Crystal; System; Functional; Remark; Energy measured from that of the AbBcA BaCcB stacking sequence [meV per unit cell]; Interlayer distance between facing atomic planes [Å]
a bilayer of α-In2Se3 (fourfold side up) on α-In2Se3 (fourfold side down) midway between AbBcA BaCcB and AbBcA CbAaC stacking; at -4% biaxial strain, sites lettered from the bottom, anions in capitals; optB86b-vdW; "not checked against measurements; a layer's own planes slip at some shifts, so it may keep its form only by symmetry; sensitive to the choice of valence shells"; 18.36; 3.140